DFT results

r²SCAN+rVV10 gives the reaction CoCp2 → C10H9Co* + H* (by C-H scission, with the H going to the surface's N; CoCp2 = bis(cyclopentadienyl)cobalt) on bare TiN(100) slab (A = 1.16 nm² per cell) (remark: this method missed its lab check on barriers) an activation barrier (from the adsorbed state) of 1.21 eV and a transition-state energy (relative to the separated reactants) of 0.23 eV.

transition-state theory on r²SCAN+rVV10 predicts that the reaction [C6H6N]* + Al(iBu)3 → iBu* + [C6H6N]Al(iBu)2* (Al(iBu)3 = triisobutylaluminium) at a full inhibitor layer of aniline (bound by aniline → C6H6N* + ½ H2; 1.9 per nm²) on clean Ru(0001) surface (10 Pa gas pressure, 1.57 nm² cell) (remark: not checked against measurements; a higher saddle may lie on the way; an unconfirmed saddle; with estimated vibrations) has a log10 of the prefactor of the reaction from the adsorbed state in s⁻¹ (250 °C) of 13.1 and a log10 of the rate constant of the reaction from the adsorbed state in s⁻¹ (250 °C) of 7.0.

transition-state theory on r²SCAN+rVV10 predicts that the reaction [C6H6N]* + Ru(EtCp)2 → EtCp* + [C6H6N]Ru(EtCp) (Ru(EtCp)2 = bis(ethylcyclopentadienyl)ruthenium) at a full inhibitor layer of aniline (bound by aniline → C6H6N* + ½ H2; 5.4 per nm²), less one molecule per cell, on clean Cu(111) surface (10 Pa gas pressure, 1.48 nm² cell) (remark: not checked against measurements; a higher saddle may lie on the way; a surface atom is drawn up, over an unknown barrier; an inhibitor lifts off the surface, over an unknown barrier; from a constrained structure, not a true saddle; the products lie above the transition state; with estimated vibrations) has a log10 of the prefactor of the reaction from the adsorbed state in s⁻¹ (250 °C) of 13.9 and a log10 of the rate constant of the reaction from the adsorbed state in s⁻¹ (250 °C) of -23.7.

transition-state theory on r²SCAN+rVV10 predicts that MoO2Cl2 adsorbed on a full inhibitor layer of aniline (bound by aniline + NH2* → C6H6N* + NH3; 3.8 per nm²), less one molecule per cell, on amino-functionalized HfO2(001) (monoclinic phase, μ-NH2 coverage 3.8/nm², μ-OH coverage 3.8/nm²) (10 Pa gas pressure, 1.06 nm² cell) (remark: not checked against measurements; the slab has a lower form; with estimated vibrations) has a log10 of the equilibrium fractional coverage by the intact molecule, ignoring reactions (400 °C) of -2.8.

transition-state theory on r²SCAN+rVV10 gives bis(cyclopentadienyl)nickel adsorbed on amorphous SiO2 with 4.1×10¹⁴ OH/cm² (A = 1.45 nm² per cell) (remark: not checked against measurements; one patch of a glass that a learned potential made; the slab has a lower form) a Arrhenius activation energy of molecular desorption (250 °C) of 0.73 eV, a log10 of the prefactor of molecular desorption in s⁻¹ (250 °C) of 16.3, a log10 of the rate constant of molecular desorption in s⁻¹ (150 °C) of 7.5, a log10 of the rate constant of molecular desorption in s⁻¹ (250 °C) of 9.2, a log10 of the rate constant of molecular desorption in s⁻¹ (350 °C) of 10.3 and a log10 of the rate constant of molecular desorption in s⁻¹ (450 °C) of 11.1.

rev-vdW-DF2//r²SCAN+rVV10 gives the reaction MoO2Cl2 → MoOCl2* + O* at a full inhibitor layer of butanethiol (bound by BuSH → C4H9S* + ½ H2; 6.1 per nm²), less one molecule per cell, on bare W(110) (1.48 nm² cell) (remark: not checked against measurements; the reference layer relaxed to a lower form; the top may be a constrained point on the way into the layer) a transition-state energy (relative to the separated reactants) of -0.52 eV and a shift of the transition-state energy by the inhibitor (inhibited less uninhibited surface, each at its best site) of 3.85 eV.